DFT results

With RPBE, we obtain for a P_As^0 center in tetragonal CaFe2PAs (I4mm) (calculated in a cell of 25 atoms) an average DOS within approximately ±0.4 eV of the Fermi level of 0.531 states/eV per atom.
With PBE, we obtain for tetragonal LiLaIn6 (P4/mmm) an average DOS within approximately ±0.4 eV of the Fermi level of 0.470 states/eV per atom.
With PBEsol, we obtain for Pt2Ge (I4/mmm) an average DOS within approximately ±0.4 eV of the Fermi level of 0.272 states/eV per atom.
Calculations on a V_Ge^0 center (site 3 of 3) in monoclinic ordered Sn0.5Si0.125Ge0.375 (Pm) (calculated in a cell of 32 atoms) with PBE yield an average DOS within approximately ±0.4 eV of the Fermi level of 0.257 states/eV per atom.